MS0 run on MgNiGa in I4mm, on the lattice of MgPdGa finished: D(E) averaged from about 0.2 eV below to about 0.2 eV above E_F = 0.424 states/eV per atom, avg. Fermi velocity v_F = 6.295 10⁵ m/s
r2SCAN run on Cd4SeTeS2 in Amm2, No. 38, +0.8% biaxial strain in the (100) plane finished: maximum distance from Se to its first-shell neighbors = 2.684 Å, ε_zz (z normal to the (100) plane) = -0.766 %
r2SCAN run on NiVO4 in C2/m, No. 12, +1.5% uniaxial strain along [010] finished: unit-cell parameter a = 11.48 Å, b-axis length = 3.727 Å, c = 6.436 Å, density = 4.384 g cm⁻³, average nearest-neighbor distance ⟨d_NN⟩ = 1.763 Å, min. V–1NN distance = 1.625 Å
SG4 run on SrRh2SiGe in Fmm2, No. 42, I4mm order finished: D(E) averaged from about 0.4 eV below to about 0.4 eV above E_F = 0.353 states/eV per atom
HSE06+BSE run on BaHfSb2O8 in P-3m1, No. 164 finished: binding energy E_b of the lowest-energy direct exciton = 1.278 eV, first bright exciton energy E_X = 3.014 eV, absorption edge at α = 10 μm⁻¹ = 2.923 eV, R(589 nm) = 10.33 %, optical constant n at 589 nm = 1.948
HSE06 run on Pt7Al in Fm-3m, at 2 GPa finished: V/N = 15 Å3/atom
r²SCAN+D3(BJ) run on C9H5N in P-1, No. 2, at 1.5 GPa finished: unit-cell parameter a = 3.586 Å, b-axis length = 8.478 Å, c = 10.04 Å, density = 1.447 g cm⁻³, average nearest-neighbor distance ⟨d_NN⟩ = 1.146 Å, min. N–1NN distance = 1.335 Å
PBEsol run on Sr3MoS6 in C2/m, No. 12 finished: D(E) averaged from about 0.2 eV below to about 0.2 eV above E_F = 0.232 states/eV per atom